- Si3GeS4Se4 [P1]: LDA (remark: doubtful: it includes the strain energy of another functional's geometry) formation enthalpy -0.48 eV/atom
- Be3ZnTe4 [P-43m]: optPBE-vdW formation enthalpy -0.40 eV/atom
- YIr4Ga6 [I-42m]: HSE (remark: doubtful: it includes the strain energy of another functional's geometry) formation enthalpy -0.63 eV/atom
- CsRb2I3Br6 [C2/m]: GGA-PBEsol formation enthalpy -1.14 eV/atom
- HfPd4Zn5 [P4/mmm]: PET-MAD-S 1.6 (machine-learned potential) formation enthalpy -0.51 eV/atom
- Sc5Sb4Se [I4/m]: r²SCAN formation enthalpy -1.27 eV/atom
- Ta3Mo [P2_1/m]: PET-OMAD-S (machine-learned potential) formation enthalpy -0.11 eV/atom
- CaSc4Pd5 [P4/mmm]: LDA (remark: doubtful: it includes the strain energy of another functional's geometry) formation enthalpy -0.89 eV/atom